Calculations on an O atom (bonded to 2 Ga and 1 Zn; 1.94 Å from the defect) at interstitial H (charge -1; as a hydroxyl; nearest metals Ga at 2.5 Å, Zn at 2.5 Å, Ga at 2.6 Å, Ga at 2.7 Å and Ga at 2.9 Å) in amorphous oxide of Ga and Zn in the atomic ratio 5:1 with r2SCAN (remark: such values missed their lab check; a learned potential made the glass; metals trap two of the electrons) yield a ¹⁷O quadrupole coupling constant (C_Q) of 5.02 MHz and an electric field gradient asymmetry parameter of 0.51.
Calculations on an O atom (bonded to 2 Ga and 1 Zn; 3.33 Å from the defect) at an O vacancy with one H 2.3 Å away (charge +1; as H on metal; the missing O was bonded to 1 In, 1 Ga and 1 Zn; the metals nearest to the vacant site are In at 2.1 Å, Zn at 2.4 Å, Ga at 3.3 Å, In at 3.5 Å and Zn at 3.7 Å) in low-density a-InGaZnO4 (ρ = 5.24 g/cm³) with r2SCAN (remark: such values missed their lab check; a learned potential made the glass; includes a lasting rearrangement of the glass) yield a ¹⁷O quadrupole coupling constant (C_Q) of 5.19 MHz and an electric field gradient asymmetry parameter of 0.88.
With r2SCAN, we obtain for an O atom (bonded to 1 In and 2 Ga at 1.83 to 2.08 Å) in amorphous mixed oxide of indium, gallium and zinc in the atomic proportions 1:4:1 (quenched, defect-free, sample ID 7) (remark: such values missed their lab check; a learned potential made the glass) a ¹⁷O quadrupole coupling constant (C_Q) of 5.08 MHz and an electric field gradient asymmetry parameter of 0.65.
With r2SCAN, we obtain for an O atom (bonded to 2 Ga and 1 Zn; 3.32 Å from the defect) at an O vacancy (charge +2; the missing O was bonded to 2 Ga and 1 Zn; nearest metals Zn at 2.5 Å, Ga at 2.9 Å, Ga at 2.9 Å, Zn at 2.9 Å and Ga at 3.1 Å) in amorphous oxide of Ga and Zn in the atomic ratio 1:1 (remark: such values missed their lab check; a learned potential made the glass; includes a lasting rearrangement of the glass) a ¹⁷O quadrupole coupling constant (C_Q) of 4.43 MHz and an electric field gradient asymmetry parameter of 0.63.
With r2SCAN, we obtain for an O atom (bonded to 2 Ga and 1 Zn at 1.83 to 1.92 Å) in amorphous In-Ga-Zn oxide (In:Ga:Zn = 2:3:1) (defect-free, quenched sample 4) (remark: such values missed their lab check; a learned potential made the glass) a ¹⁷O quadrupole coupling constant (C_Q) of 4.73 MHz and an electric field gradient asymmetry parameter of 0.57.
Calculations on an O atom (bonded to 2 In and 2 Zn; 3.13 Å from the defect) at an O vacancy holding one H (charge +1; as H on metal; the missing O was bonded to 4 Zn; nearest metals Zn at 1.9 Å, Zn at 1.9 Å, Zn at 2.4 Å, Zn at 3.1 Å and Zn at 3.2 Å) in amorphous In-Zn oxide (In:Zn = 1:2) with LAK on r2SCAN geometries (remark: such values missed their lab check; a learned potential made the glass) yield a ¹⁷O quadrupole coupling constant (C_Q) of -3.02 MHz.
Calculations on an O atom (bonded to 1 In and 2 Ga at 1.85 to 2.21 Å) in amorphous oxide of In and Ga in the atomic ratio 1:2 (quenched, defect-free, sample ID 6) with HSE06 on r2SCAN geometries (remark: such values missed their lab check; a learned potential made the glass) yield a ¹⁷O quadrupole coupling constant (C_Q) of 5.38 MHz.
Calculations on an O atom (bonded to 2 Ga and 1 Zn; 2.87 Å from the defect) at interstitial H (charge -1; as H on metal; nearest metals Ga at 1.5 Å, Ga at 3.3 Å, Zn at 3.3 Å, Ga at 3.3 Å and Ga at 3.4 Å) in amorphous oxide of Ga and Zn in the atomic ratio 2:1 with HSE06 on r2SCAN geometries (remark: such values missed their lab check; a learned potential made the glass; usually not the lowest form at this charge; includes a lasting rearrangement of the glass) yield a ¹⁷O quadrupole coupling constant (C_Q) of 5.50 MHz.
With r2SCAN, we obtain for an O atom (bonded to 2 In and 2 Ga; to 2 In and 1 Ga without the defect; 3.42 Å from the defect) at an O vacancy holding two H (charge 0; as two H on metals; the missing O was bonded to 3 Ga; nearest metals Ga at 1.6 Å, Ga at 2.1 Å, Ga at 2.4 Å, In at 3.3 Å and Ga at 3.4 Å) in amorphous In-Ga oxide (In:Ga = 1:1) (remark: such values missed their lab check; a learned potential made the glass; includes a lasting rearrangement of the glass) a ¹⁷O quadrupole coupling constant (C_Q) of 3.26 MHz and an electric field gradient asymmetry parameter of 0.69.
With r2SCAN, we obtain for an O atom (bonded to 3 In; 2.80 Å from the defect) at interstitial H (charge -1; as a hydroxyl; nearest metals In at 2.6 Å, In at 2.7 Å, In at 2.7 Å, In at 2.9 Å and In at 3.5 Å) in am-In2O3 (remark: such values missed their lab check; a learned potential made the glass; it may ionize in a larger cell; metals trap two of the electrons, and in HSE06 such forms are almost never as stable as charge +1; includes a lasting rearrangement of the glass) a ¹⁷O quadrupole coupling constant (C_Q) of -4.37 MHz and an electric field gradient asymmetry parameter of 0.77.
With HSE06 on r2SCAN geometries, we obtain for an O atom (bonded to 3 Ga; 3.85 Å from the defect) at an O vacancy (charge +2; the missing O was bonded to 3 Ga; nearest metals Ga at 1.9 Å, Ga at 1.9 Å, Ga at 2.0 Å, Ga at 3.5 Å and Ga at 3.6 Å) in amorphous oxide of In and Ga in the atomic ratio 1:5 (remark: such values missed their lab check; a learned potential made the glass) a ¹⁷O quadrupole coupling constant (C_Q) of 5.04 MHz.
Calculations on an O atom (of a hydroxyl; neighbours In at 2.17 Å (which has 6 O), In at 2.27 Å (5 O), Zn at 2.34 Å (5 O); H at 0.986 Å; 0.99 Å from the defect) at interstitial H (charge -1; as a hydroxyl; nearest metals Ga at 2.4 Å, In at 2.6 Å, In at 2.7 Å, In at 2.7 Å and In at 3.2 Å) in amorphous mixed oxide of indium, gallium and zinc in the atomic proportions 10:1:1 with r2SCAN (remark: such values missed their lab check; a learned potential made the glass; metals trap two of the electrons, and in HSE06 such forms are almost never as stable as charge +1; includes a lasting rearrangement of the glass) yield a ¹⁷O quadrupole coupling constant (C_Q) of -5.26 MHz and an electric field gradient asymmetry parameter of 0.14.